Calculated properties

NbSiC2 (P63mc)
functional: DFT (r2SCAN)
mean density of states in a window of roughly ±0.4 eV centred on EF: 0.376 states/eV per atom

ZrMoTe4 (P21/m)
functional: DFT (LDA)
mean density of states in a window of roughly ±0.4 eV centred on EF: 0.469 states/eV per atom

Co2Pd2Ag5Sn3 (P3m1)
functional: DFT (LDA)
mean density of states in a window of roughly ±0.4 eV centred on EF: 0.607 states/eV per atom
spin polarization around the Fermi energy: -42.82 %
largest atomic spin magnetic moment: 1.632 μ_B

TiSTe (P3m1), point defect Te_Ti (q = 0), 27-atom cell
functional: DFT (LDA)
mean density of states in a window of roughly ±0.4 eV centred on EF: 0.453 states/eV per atom

Ga3AsSb2 (P3m1), Ge substituting for Sb (site 1 of 2), under +3% of biaxial strain in the (0001) plane ({111} on the underlying cubic axes), 1 in 8
functional: DFT (LDA)
mean density of states in a window of roughly ±0.4 eV centred on EF: 0.155 states/eV per atom

TaNbMo2C2 (P3m1), N substituting for C (next to 6 Mo), 25% N
functional: DFT (r2SCAN)
mean density of states in a window of roughly ±0.4 eV centred on EF: 0.451 states/eV per atom

CaF2-type cobalt disilicide
functional: DFT (r2SCAN)
mean density of states in a window of roughly ±0.4 eV centred on EF: 0.302 states/eV per atom

Hf2ZrTiCl12 (P-31m)
functional: DFT (LDA)
mean density of states in a window of roughly ±0.4 eV centred on EF: 0.313 states/eV per atom

MnFe5 (P-3m1), point defect Cr_Fe (next to 6 Fe and 2 Mn), 6.67% Cr
functional: DFT-PBEsol
remark: doubtful
mean density of states in a window of roughly ±0.4 eV centred on EF: 1.032 states/eV per atom
spin polarization around the Fermi energy: 35.61 %
total spin moment ms of the cell: 31.76 μ_B
largest atomic spin magnetic moment: 2.131 μ_B

MgNiH2 (P4/mmm), under +1% of biaxial strain in the (001) plane (on the ordered crystal's own axes)
functional: DFT-PBE
mean density of states in a window of roughly ±0.4 eV centred on EF: 0.166 states/eV per atom

VCr (Pm-3m), point defect Ni_Cr, 1 in 16
functional: RPBE
mean density of states in a window of roughly ±0.4 eV centred on EF: 0.852 states/eV per atom

VNb2TaO8 (Cmm2), point defect Vac_Nb (q = 0) (site 2 of 2), 24-atom cell
functional: DFT (r2SCAN)
mean density of states in a window of roughly ±0.4 eV centred on EF: 0.201 states/eV per atom
spin polarization around the Fermi energy: 78.77 %
total spin moment ms of the cell: 3 μ_B
largest atomic spin magnetic moment: 1.175 μ_B

L10 PtFe (P4/mmm), neutral Pt vacancy, 32-atom cell
functional: DFT-PBEsol
remark: not the ground state
mean density of states in a window of roughly ±0.4 eV centred on EF: 1.159 states/eV per atom
total spin moment ms of the cell: 0.000 μ_B
largest atomic spin magnetic moment: 2.852 μ_B

TaVN2 (P-6), point defect Sb_Ta (site 2 of 3), 11.1% Sb
functional: DFT-PBEsol
mean density of states in a window of roughly ±0.4 eV centred on EF: 0.260 states/eV per atom

rutile osmium dioxide, point defect P_O, 1 in 16
functional: DFT-PBEsol
mean density of states in a window of roughly ±0.4 eV centred on EF: 0.540 states/eV per atom

RhNiAs (P4/nmm), point defect As_Ni (q = 0), 24-atom cell
functional: DFT (r2SCAN)
mean density of states in a window of roughly ±0.4 eV centred on EF: 0.364 states/eV per atom

BaCu3Ga4 (P4/mmm)
functional: RPBE
mean density of states in a window of roughly ±0.4 eV centred on EF: 0.454 states/eV per atom

4H-barium ruthenate, point defect V_O (q = 0) (site 2 of 2), 40-atom cell
functional: DFT-PBEsol
remark: doubtful
mean density of states in a window of roughly ±0.4 eV centred on EF: 0.632 states/eV per atom

CoNi3SiGe3 (Pm), point defect Si_Ni (q = 0) (next to 2 Co, 4 Ge, 2 Ni and 2 Si), 32-atom cell
functional: r2SCAN+rVV10
mean density of states in a window of roughly ±0.4 eV centred on EF: 0.348 states/eV per atom

Li3Ga2 (R-3m), point defect Li_Ga (q = 0), 35-atom cell
functional: optB88-vdW
mean density of states in a window of roughly ±0.4 eV centred on EF: 0.219 states/eV per atom

ScCd3 (P63/mmc), point defect W_Sc, 1 in 6
functional: DFT-PBE
mean density of states in a window of roughly ±0.4 eV centred on EF: 0.543 states/eV per atom

Ba2Pd7Hg3O14 (C2/m), neutral B interstitial, 26-atom cell
functional: DFT-PBE
mean density of states in a window of roughly ±0.4 eV centred on EF: 0.283 states/eV per atom

HfZrC (Pmn21)
functional: DFT (LDA)
mean density of states in a window of roughly ±0.4 eV centred on EF: 0.653 states/eV per atom

HfTaB2 (P4/mmm), point defect Cl_B (next to 4 Hf and 2 Ta), 1 in 16
functional: DFT-PBEsol
mean density of states in a window of roughly ±0.4 eV centred on EF: 0.278 states/eV per atom

CsCl-type cobalt aluminide
functional: DFT-PBEsol
mean density of states in a window of roughly ±0.4 eV centred on EF: 0.482 states/eV per atom

MoRu4 (P-6m2), Co substituting for Ru (site 3 of 5), 4.17% Co
functional: DFT (LDA)
mean density of states in a window of roughly ±0.4 eV centred on EF: 0.940 states/eV per atom

PtNi2CuAl6 (P3m1), Si substituting for Al (next to 6 Ni), 1 in 18
functional: DFT (LDA)
mean density of states in a window of roughly ±0.4 eV centred on EF: 0.213 states/eV per atom

VSiC2 (P3m1), point defect Al_Si, 1 in 9
functional: DFT (LDA)
mean density of states in a window of roughly ±0.4 eV centred on EF: 0.540 states/eV per atom
spin polarization around the Fermi energy: 15.31 %
largest atomic spin magnetic moment: 0.536 μ_B

PtNi3Si4 (Pmc21), neutral Pt interstitial, 32-atom cell
functional: AM05
mean density of states in a window of roughly ±0.4 eV centred on EF: 0.292 states/eV per atom

ordered Hf0.25Ti1.75N (Amm2), point defect S_N (site 1 of 3), 1 in 8
functional: DFT-PBEsol
mean density of states in a window of roughly ±0.4 eV centred on EF: 0.514 states/eV per atom

ScGaAl2As4 (I4/mmm), point defect O_As (next to 2 Al, 2 Ga and 2 Sc), 1 in 16
functional: DFT (LDA)
mean density of states in a window of roughly ±0.4 eV centred on EF: 0.312 states/eV per atom

SnPbSi2Ge4 (Fmm2)
functional: DFT (LDA)
mean density of states in a window of roughly ±0.4 eV centred on EF: 0.076 states/eV per atom